{"formula": "Bi2Pt2RhTe4", "sg": "P-3m1", "xc": "r2SCAN+rVV10", "calculated band gap [eV]": 0.00}
{"formula": "Ir4TaW3", "sg": "Pmm2", "case": "slab: large", "xc": "r2SCAN", "remark": "−0.97 eV on another face", "adsorption energy of H2O by r2SCAN [eV]": -0.47}
{"formula": "GePd3", "sg": "Pnma", "case": "(110) slab", "xc": "r2SCAN", "work function [eV]": 4.92}
{"formula": "F2O2Sn3", "sg": "P2_1/c", "xc": "r2SCAN+rVV10", "density [g/cm³]": 5.81, "cohesive energy [eV/atom]": 4.40}
{"formula": "InP", "sg": "P42/mnm", "xc": "HSE06", "calculated band gap [eV]": 1.56, "experiment": "InP (sphalerite, F-43m): band gap 1.35 eV (at Γ)"}
{"formula": "Na18MnV5Cl36", "sg": "P2", "xc": "r2SCAN, harmonic", "lowest optical phonon at Γ (negative if imaginary) by r2SCAN [cm⁻¹]": 16, "highest phonon at Γ without the LO shift by r2SCAN [cm⁻¹]": 328, "lowest phonon among the waves that double the cell (negative if imaginary) by r2SCAN [cm⁻¹]": 15, "top of the phonon spectrum by r2SCAN [cm⁻¹]": 333}
{"formula": "SiAs2O7", "sg": "P21", "xc": "DD-r2SCANH with spin-orbit coupling", "excess of the least direct gap over the band gap by DD-r2SCANH [eV]": 0.00}
{"formula": "MgN2Ti", "sg": "Fd-3m", "xc": "r2SCAN", "volume [Å³ per atom]": 9.8}
{"formula": "NaOs3Si3Y", "sg": "P4/nmm", "xc": "r2SCAN", "shear modulus [GPa]": 56, "Young's modulus [GPa]": 141}
{"formula": "AlGa3O6", "sg": "P2_1/m", "xc": "r2SCAN", "formation energy [eV per atom]": -2.38}
{"formula": "Sr16BeCr7W8O48", "sg": "C2", "xc": "r2SCAN+U", "formation energy [eV per atom]": -2.79}
{"formula": "HfLi2MgN4Zr", "sg": "P3m1", "xc": "r2SCAN", "volume [Å³ per atom]": 11.2}
{"formula": "Cd6Cs4S9", "sg": "P1", "xc": "r2SCAN", "energy above competing phases [meV/atom]": 33}
{"formula": "C5Sc2Zr3", "sg": "R-3m", "xc": "r2SCAN", "shear modulus [GPa]": 128, "Young's modulus [GPa]": 316}
{"formula": "Al6Mg9Na8P16Si", "sg": "P1", "xc": "the study of doping limits (r2SCAN, against HSE06's band edges)", "p-type doping limit above the valence-band top [eV]": 0.92, "n-type doping limit below the conduction-band bottom [eV]": 0.98, "lower doping limit [eV]": 0.92}
{"formula": "O4Rh2Tl", "sg": "Pmmn", "xc": "r2SCAN", "shear modulus [GPa]": 29, "Young's modulus [GPa]": 77}
{"formula": "Ge5Tc3", "sg": "P-4n2", "xc": "r2SCAN", "volume [Å³ per atom]": 15.3}
{"formula": "CsSc3O5", "sg": "R32", "xc": "r2SCAN", "density [g/cm³]": 4.51, "energy above competing phases [meV/atom]": 92, "cohesive energy [eV/atom]": 6.35}
{"formula": "Al4O8Sn", "sg": "P-1", "case": "(10-1) slab, on: cation", "xc": "r2SCAN", "remark": "with the H2O and NH3 split", "adsorption energy of H2O on a metal or metalloid ion less that of NH3 [eV]": -0.39}
{"formula": "CuHf26Ru27", "sg": "Pm-3m", "case": "nonmagnetic calculation", "xc": "r2SCAN", "formation energy [eV per atom]": -0.82}
{"formula": "H2LiO4V", "sg": "P1", "xc": "r2SCAN+rVV10", "bulk modulus [GPa]": 37}
{"formula": "Bi2O6W", "sg": "Aea2", "xc": "HSE06", "calculated least direct gap [eV]": 3.32}
{"formula": "Ac6O12W", "sg": "R-3", "xc": "r2SCAN", "formation energy [eV per atom]": -3.43}
{"formula": "TlCd2O2(BO3)", "sg": "P2/m", "xc": "r2SCAN", "shear modulus [GPa]": 37, "Young's modulus [GPa]": 102}
{"formula": "Nb6AsSe2", "sg": "Pnnm", "xc": "r2SCAN", "magnetic moment [μB per atom]": 0.00}
{"formula": "spinel Co2O4Zn", "case": "(311) slab, on: anion", "xc": "r2SCAN+U", "adsorption energy of H on an anion [eV]": -2.17}
{"formula": "AuAlTe2", "sg": "I-42d", "xc": "HSE06+D3", "calculated least direct gap [eV]": 1.40, "calculated band gap with spin-orbit coupling [eV]": 1.22, "density [g/cm³]": 6.97, "energy above competing phases [meV/atom]": 25}
{"formula": "PbPt2Sm3Y2", "sg": "Cmcm", "xc": "r2SCAN", "remark": "4f moments left out", "magnetic moment [μB per atom]": 0.04}
{"formula": "BaPbS2", "sg": "C2/c", "xc": "derived from a search for surface states (r2SCAN+rVV10)", "share of the crystal's semilocal gap that the face keeps [%]": 98}
{"formula": "O4PbTi", "sg": "I4_1md", "xc": "HSE06", "formation energy [eV per atom]": -1.89}
{"formula": "NaGeSi2As3", "sg": "C2/m", "xc": "r2SCAN+rVV10", "density [g/cm³]": 3.84, "energy above competing phases [meV/atom]": 19, "cohesive energy [eV/atom]": 3.65}
{"formula": "KLa2NaO8TiV", "sg": "P4mm", "case": "(101) slab", "xc": "r2SCAN", "surface energy [J/m²]": 1.00}